Computed values

monoclinic HfO2 [P21/c], Al on Hf's site next to Lu on Hf's site, charge -2 by r2SCAN (remark: such values missed their lab check) → O 1s initial-state CLS (binding-energy scale, perfect-crystal reference) of one atom at a distance of 0.8 Å from the defect centre -1.07 eV, O 1s initial-state CLS (binding-energy scale, perfect-crystal reference) of one atom at a distance of 2.2 Å from the defect centre -0.57 eV, initial-state ΔE_B(O 1s), defective minus perfect crystal, for a single atom 2.4 Å from the defect centre (lower signed value of 2 site types there) -0.62 eV, O 1s BE shift vs. defect-free bulk in the initial-state approximation (single atom 2.4 Å from the defect centre, higher-valued of 2 environments at this distance) -0.55 eV, initial-state ΔE_B(O 1s), defective minus perfect crystal, for a single atom 3.0 Å from the defect centre (lower signed value of 2 site types there) -0.73 eV, O 1s BE shift vs. defect-free bulk in the initial-state approximation (single atom 3.0 Å from the defect centre, higher-valued of 2 environments at this distance) -0.46 eV